crystal, system, method, remark, result
H_i at the Si₃N₄/GaN interface for both polarities of GaN, "4.9 Å inside GaN from interface 2, where its N face (000-1) meets Si₃N₄, charge +1 geometry bonded to 1 N, charge -1 geometry bonded to 3 Ga", DFT-r2SCAN, one site in one model; one charge is only metastable; the same calculation in HSE06 missed its lab check, transition level above valence band of GaN (+1/0) 3.72 eV; transition level above valence band of GaN (+1/-1) 2.60 eV
V_N–F pair near the SiO₂/GaN heterointerface on the polar faces, "3.9 Å deep in GaN, interface 1, Ga-face (0001) GaN/SiO₂", DFT-r2SCAN, one site in one model; the same calculation in HSE06 missed its lab check, transition level above valence band of GaN (+2/0) 1.94 eV